DFT results

Compound, Symmetry, Case, Theory, Remark, Result
2H-copper(I) gallium oxide, P63/mmc, "neutral Cu vacancy, vs. pure elements, 32 atoms/cell", LDA, doubtful: it includes the strain energy of another functional's geometry, defect formation energy 1.4 eV
CsNaPb2Br6, R3, "neutral Na interstitial, 30-atom cell", mBEEF, "doubtful: the moment doesn't fit the electron count, so bands are partly filled on this k-mesh", net spin moment of the cell 0.787 μB; largest spin moment on one atom 0.089 μB
ordered PtS0.5Se1.5, -, atomically thin sheet, HISS, -, electron affinity 4.1 eV
Cr1 Ta4, -, "thin (100)-oriented layer, thickness ≈ 7 Å, indexed as {210} in the underlying cubic cell, Hf substituted for the outermost Ta", PBEsol, -, work function 3.7 eV